{"formula": "HfZrGa6", "sg": "P4/mmm, no. 123", "xc": "DFT-r2SCAN", "wavelength (dip in reflectance) [nm]": 540, "reflectance (dip in reflectance) [%]": 55}
{"formula": "YAuAl2", "sg": "Cmcm, no. 63", "xc": "DFT-r2SCAN", "wavelength (dip in reflectance) [nm]": 720, "reflectance (dip in reflectance) [%]": 53}